{"compound": "a regular Si atom (as a self-trapping site) near the interface of monoclinic HfO2(001) on amorphous SiO2", "system": "0.6 Å into the amorphous SiO2 from interface 1, at a site bonded to 4 O", "method": "r²SCAN", "remark": "one site in one model; a metastable level in HSE06; the carrier is trapped on other atoms nearby; the same calculation in HSE06 missed its lab check", "trap energy above the monoclinic HfO₂ valence band, +2/+1 transition [eV]": 0.33, "trap energy above the monoclinic HfO₂ valence band, +1/0 transition [eV]": 0.37}